First-principles data

When Sc on In's site in bixbyite In2O3 (Ia-3) (charge +1, spin 1/2, on the In site with 6 O at a mean 2.19 Å, about C1 symmetry, nucleus: In with 6 O at 2.13 to 2.30 Å, 4.87 Å from the atom with the most spin) is calculated with HSE06, the quadrupole coupling eQVzz/h of ¹¹⁵In is -96.9 MHz, the field-gradient asymmetry η is 0.88, the net spin on the atom (in its Voronoi cell) is -0.001 electrons, the net s spin on the atom (in its PAW sphere) is -0.002 electrons, the net p spin on the atom (in its PAW sphere) is -0.001 electrons and the net d spin on the atom (in its PAW sphere) is 0.002 electrons.